First-principles data

KNa₂ZnH₅ (Immm) was studied in PBEsol, where its transverse elastic wave velocity in the polycrystal equals 2.997 km s⁻¹ and its Θ_D (elastic) equals 423.1 K. Within HSE06, MnLi₅ (Cmmm) (constrained to the MnPt₅ lattice) is found to have a density of states within about 0.2 eV of the Fermi energy of 0.369 states/eV per atom, a spin polarization P close to the Fermi level of -8.67 % and a highest spin moment of any atom of 4.599 μB. Within r2SCAN, W₄Mo₃ (R-3m) is found to have a ρ of 15.38 g/cm³, an average distance from each atom to its closest neighbor of 2.734 angstrom, a lattice parameter a of 4.472 angstrom, a cell length c of 19.14 angstrom and a ⟨d⟩ from the W site to its 14 NNs of 2.919 angstrom. Within PBEsol, KLiTa₂O₆ (Fm-3m) is found to have a B_0 of 207 GPa. Ga₂Al₂N₃P (P3m1) (biaxially strained by -0.8% in the (0001) plane) was studied in PET-OMat-S (machine-learned potential), where its energy difference ΔE with respect to the unstrained lattice equals 1.394 meV/atom and its mean in-plane stress σ_∥ (positive = tensile) equals -2.169 GPa. lanthanum orthoantimonate (LaSbO₄) (I4₁/a) was studied in PBEsol, where its static relative permittivity equals 21.9. Within rev-vdW-DF2, Mg₅CdPt₄Au₂ (I4/mmm) (remark: doubtful: it includes the strain energy of another functional's geometry) is found to have an E_f of -0.69 eV atom⁻¹. Cu₂ZnO₄ (I4₁/amd) was studied in PET-OMat-S (machine-learned potential), where its isotropic average of the lattice thermal conductivity tensor at 300 K equals 17.53 W m⁻¹ K⁻¹, its in-plane (⊥ c) lattice thermal conductivity at 300 K equals 24.25 W m⁻¹ K⁻¹, its κ_L,c(300 K) equals 4.092 W m⁻¹ K⁻¹ and its mean phonon thermal conductivity κ_ph at 300 K, excluding phonon-isotope scattering equals 18.07 W m⁻¹ K⁻¹.